OH-terminated α-Al2O3(0001) with 15.3 bridging OH nm⁻², band of the antisymmetric Hf-O stretch of O bonded to two Al and Hf (mixed with the skeletal bend at Al bonded to six O; one mode per cell) at the reacting site after the step O-H* + O-HfCl3* → (O)2HfCl2* + HCl (earlier: HfCl4 binds at O-H and loses Cl as HCl), computational cell 1.4 nm² in area / rev-vdW-DF2 (remark: the product may have lower forms) / avg. bond length (stretching bonds) 1.928 Å
H penetration into CoSi(100) (Co/Si termination), the most weakly bound atom of an adsorbed layer of 10.3 H atoms/nm² (8 per cell), with the others left on the surface, from its most stable site on the surface to that up to 2.15 Å deep, no tunneling / rev-vdW-DF2 + harmonic transition-state theory (remark: not checked against measurements; metastable, as a structure with two adatoms bonded lies lower; rough, as the saddle is mainly a motion of other atoms) / log₁₀ rate constant (s⁻¹) at 200 °C 2.5 / log₁₀ rate constant (s⁻¹) at 300 °C 4.3 / log₁₀ rate constant (s⁻¹) at 400 °C 5.6
antiparallel bilayer of SnSe2 on ZrSe2 in AbC CbA stacking, bottom-up stacking notation, uppercase anions, strained into a commensurate 1×1 cell / r2SCAN+rVV10 (remark: not checked against measurements) / energy measured from that of the AbC AcB stacking sequence 79.29 meV per unit cell / vertical distance between the nearest atomic planes of adjacent layers 3.748 Å / Δφ (electrostatic potential in vacuum, above minus below) 78.6 mV
V_O in amorphous Ga-Zn-O (Ga:Zn = 1:5 at. ratio), EF − E_CBM = 0, Δμ = 0 with respect to ½O2 / HSE06 (remark: a learned potential made the glass; not checked against measurements) / site-to-site standard deviation of the formation energy in charge state +2 0.73 eV / site-to-site standard deviation of the formation energy in charge state 0 0.30 eV
Mo(110) (clean surface), reaction Hf(NMe2)4 → Hf(NMe2)3* + NMe2* (Hf(NMe2)4 = tetrakis(dimethylamido)hafnium) at a full inhibitor layer of aniline (bound by aniline → C6H6N* + ½ H2; 2.6 per nm²), 1.54 nm² slab cell, gas phase at 10 Pa / transition-state theory on r2SCAN+rVV10 (remark: not checked against measurements; from a constrained structure, not a true saddle; with estimated vibrations) / log₁₀ of the Arrhenius prefactor for the surface reaction starting from the adsorbed state, in s⁻¹, at 250 °C 9.0 / log10 of the surface reaction rate constant relative to the adsorbed state, k in s⁻¹, T = 250 °C -21.6
clean (0001) surface of Ru, reaction WCl4* → WCl3* + Cl* (further dissociation; following WCl5 → WCl4* + Cl*; the grafted W is bonded to four Ru of the surface), slab model with a 1.01 nm² lateral cell / r2SCAN+rVV10 (remark: not checked against measurements) / energy of the products relative to the reactants -0.22 eV / reaction energy into the product at the optimal site identified -0.58 eV
monoclinic InGaZnO4 [P2/m, No. 10], Li–N complex (LiZn–NO), Ga and Zn ordered in rows, charge +3, spin 1/2, on the O site with 2 Ga and 2 Zn at a mean 1.99 Å, about C1 symmetry, nucleus: N with 2 O at 1.32 to 1.38 Å and 1 Li at 1.86 Å, part of the defect and with the most spin / HSE06 / isotropic part of the nitrogen-14 hyperfine tensor 40.0 MHz / ¹⁴N anisotropic hyperfine constant b (A∥ = a + 2b) 39.4 MHz / ¹⁴N nuclear quadrupole coupling constant 5.22 MHz / EFG asymmetry parameter η 0.40 / ∫(ρ↑ − ρ↓) dV over the atom's Voronoi cell 0.619 electrons / net s-electron spin within the atom's projector augmented-wave sphere 0.022 electrons
interstitial N at the Σ5 (310)[001] symmetric tilt grain boundary in CsCl-type RuAl, 1.18 solute atoms per nm² / PBEsol + Landauer transport (remark: the same calculation in r2SCAN missed its lab check on pure metals' clean boundaries) / solute contribution to the specific grain boundary resistance 0.19 fΩ m² / ASR (area-specific resistance) 2.42 fΩ m² / R̄ 76.0 % / G/A (Landauer) 0.3141 ×10¹⁵ S/m²
monoclinic HfO2, Ti–O complex (Ti_Hf–O_i), global-minimum configuration found for each charge state / HSE06 (remark: not checked against measurements) / algebraically smallest eigenvalue of Pij, the elastic dipole tensor, in the 0 charge state (positive if the crystal expands) -7.9 eV / P2 (q = 0), elastic dipole tensor eigenvalue with P1 ≤ P2 ≤ P3 (positive for expansion) -3.0 eV / maximum eigenvalue of the elastic dipole tensor Pij for q = 0 (positive = expansive) -1.0 eV
V_O in a-In-Ga-Zn-O (In:Ga:Zn = 2:3:1), average of 3 sites, O surrounded by 2 Ga + 1 Zn, Fermi level set to the CBM, referenced to ½O2 / HSE06 (remark: a learned potential made the glass; not checked against measurements; some of its traps are shallow in r2SCAN, and may ionise in a larger cell) / E_form, charge state 0 3.73 eV
TlCuSe2 [I-42d], r2SCAN structure / LAK (remark: its Fermi surface is small, so slight doping could change this greatly; it has a gap, or nearly one, in some functional, so may be no metal) / ballistic conductance per unit area across the (001) plane 0.00254 ×10¹⁵ S/m² / ballistic conductance per unit area across the (100) plane 0.00342 ×10¹⁵ S/m² / ballistic conductance per unit area across the (110) plane 0.00362 ×10¹⁵ S/m² / ballistic conductance per unit area across the (101) plane 0.00340 ×10¹⁵ S/m² / ballistic conductance per unit area across the (111) plane 0.00358 ×10¹⁵ S/m²
triclinic Ge4Se3S [P-1, No. 2], substitutional Zr on the Ge site (ZrGe), ordered alloy, Wyckoff position 2i with 1 S and 2 Se neighbors at an average distance of 2.53 Å / r2SCAN+rVV10 with HSE06 band edges (remark: a lower state may be missing; such peaks were too low in GaN) / emission peak energy for radiative electron capture in charge state +2 0.72 eV